First-principles data

Calculations on substitutional Ni (Ni<sub>Si</sub>) in c-Si (charge -1, spin 1/2, about Cs symmetry, nucleus: Si with 4 Si at 2.36 to 2.39 Å, 3.86 Å from the atom with the most spin, mean of 2 alike) with HSE06 (remark: not the lowest state that a search found; the ground state is unsure) yield a Voronoi atomic spin population ρ of -0.003 electrons, a site-projected net spin of s character (PAW sphere) of -0.001 electrons, an atomic p spin population ρ<sub>p</sub> (PAW sphere) of -0.004 electrons and an atomic d spin population ρ<sub>d</sub> (PAW sphere) of 0.001 electrons.
Calculations on the As-O pair (As<sub>Si</sub>–O<sub>i</sub>) in 4H-SiC (4H polytype, charge 0, spin 1/2, on the quasi-cubic site of Si, about C1 symmetry, nucleus: Si with 4 C at 1.88 to 1.89 Å, 2.73 Å from the atom with the most spin) with PBEsol on HSE06 geometries (remark: this charge is never the stable one; probably depends on the cell's size) yield a Voronoi atomic spin population ρ of 0.044 electrons.